First-principles data

Formula & System & Theory & Remark & Minimum removal energy over the sites sampled, any ligands coming from the surface [eV] \\
\hline
initially bare Si(100), with buckled dimers (p(2×2)), after adsorbing 13.5 I per nm² & removal of one surface atom as SiI4(g), 1.18 nm² cell & rev-vdW-DF2//r²SCAN+rVV10 & not checked against measurements; a rebuilt layer, which a real surface needn't reach; an upper bound & 0.25 \\
fluorinated MgO(111), 13.1/nm² bridging F, 2.2/nm² adsorbed HF & removal of one surface atom as H2O(g), 0.92 nm² cell & r²SCAN+rVV10 & not checked against measurements; an upper bound & 3.93 \\
Ge(100)-(2×1), with one H on each dimer atom, after adsorbing 0.8 O per nm² & removal of one surface atom as Ge(g), 1.28 nm² cell & r²SCAN+rVV10 & not checked against measurements; an upper bound & 5.36 \\